Calculated properties

a-InGaZnO4 obtained at a quenching rate of 3 K ps⁻¹, O atom (bonded to 1 In, 1 Ga and 1 Zn; 3.07 Å from the defect) at interstitial H (charge +1; as a hydroxyl; nearest metals Zn at 2.5 Å, Zn at 2.6 Å, In at 2.7 Å, Zn at 2.9 Å and Zn at 3.0 Å) | HSE06 on r2SCAN geometries (remark: such values missed their lab check; a learned potential made the glass) | C_Q(¹⁷O): 5.28 MHz